According to HSE06 on r²SCAN+rVV10 geometries, layered hexagonal Al0.67Sc0.33N alloyed with B (16.7% of the cation sublattice), flat layers imposed (lattice-matched in plane to wurtzite (0001), biaxially strained by +2%, one SQS supercell (Al24Sc16B8N48)) (remark: not checked against measurements) has an energy relative to the wurtzite film of 210.9 meV per formula unit.